| Compound | Space group | Theory | Softest optical mode frequency at q = 0 (negative if unstable) [cm-1] |
|---|---|---|---|
| W2MoSi6 | Fmmm | DFT-PBEsol | 138.4 |
| W₅Mo₂ | C2/m, monoclinic | EAM (force field) | 133.5 |
| AgCuZn₃ | P3m1, trigonal | PET-OMAD-S (machine-learned potential) | 52.22 |
| BaLa₂ZrO₆ | P2₁/c, monoclinic | MACE-MPA-0 (machine-learned potential) | -53.12 |